Computed values

r²SCAN predicts that an O atom (bonded to 3 In and 1 Ga; 3.83 Å from the defect) at an O vacancy holding one H (charge +1; as H on metal; the missing O was bonded to 1 In and 3 Ga; nearest metals Ga at 2.0 Å, Ga at 2.3 Å, Ga at 2.4 Å, In at 2.5 Å and Ga at 3.7 Å) in InGaZnO4 in the amorphous phase (remark: not checked against measurements; a learned potential made the glass; without the cell's charged background, about 0.2 eV higher per unit of positive charge; with the core hole its sign may differ) has an initial-state oxygen 1s core-electron binding energy minus its mean value in the film without defects of 0.42 eV and an initial-state contribution to the O 1s binding energy shift, referenced to the same atom with no defect present of 0.05 eV.